First-principles data

r²SCAN+rVV10 predicts that RbLiPbS2 (C2/m, monoclinic) has a principal component of the electric field gradient at the rubidium site of -4.54 ×10²¹ V/m², a Rb-site field-gradient asymmetry parameter of 0.11, an absolute value of the nuclear quadrupole coupling constant of rubidium of 14.7 MHz, a highest ν_NQR(Rb) of 7.34 MHz, a principal component of the electric field gradient at the lithium site of -0.056 ×10²¹ V/m² and a Li-site field-gradient asymmetry parameter of 0.61.
r²SCAN gives BaN4 (P-1, triclinic) a principal component of the electric field gradient at the barium site of -12.1 ×10²¹ V/m², a Ba-site field-gradient asymmetry parameter of 0.55, an absolute value of the nuclear quadrupole coupling constant of barium of 69.3 MHz and a highest ν_NQR(Ba) of 36.4 MHz.
r²SCAN predicts that Co2VGe (P63/mmc) has a principal component of the electric field gradient at the cobalt site of -2.53 ×10²¹ V/m², a Co-site field-gradient asymmetry parameter of 0.09, an absolute value of the nuclear quadrupole coupling constant of cobalt of 25.7 MHz, a highest ν_NQR(Co) of 5.50 MHz, a principal component of the electric field gradient at the vanadium site of -3.65 ×10²¹ V/m² and a V-site field-gradient asymmetry parameter of 0.23.
r²SCAN predicts that Ag3GaS3 (P21/c, monoclinic) has a principal component of the electric field gradient at the gallium site of 4.29 ×10²¹ V/m², a Ga-site field-gradient asymmetry parameter of 0.94, an absolute value of the nuclear quadrupole coupling constant of gallium of 17.7 MHz and a highest ν_NQR(Ga) of 10.1 MHz.